First-principles data

Within PBEsol, FePd [C2/m] is found to have a mean distance from the Pd site to its 12 nearest neighbours of 2.682 Å.

Co2NiPd [P21/m] was studied in PBEsol, where its mean distance from the Pd site to its 12 nearest neighbours equals 2.561 Å.

Pd$_2$CoMn [C2/m] was studied in PBEsol, where its mean distance from the Pd site to its 12 nearest neighbours equals 2.672 Å.

Within r2SCAN, Pd2Co8Ni [C2/m] is found to have a mean distance from the Pd site to its 12 nearest neighbours of 2.604 Å.